First-principles data

NiO3Tl (R3c) / PBE / DOS within ~0.4 eV of E_F 0.377 states/eV per atom / spin polarisation in the vicinity of the Fermi level -3.75 % / largest single-site spin moment (m_max) 0.398 μB